Calculated properties

monoclinic Hg$_2$OS (P2) by r2SCAN+rVV10 → V/N 21.5 Å3/atom
monoclinic SrSn$_2$Se$_5$ (C2/c), spin-paired calculation by r²SCAN → V/N 28.5 Å3/atom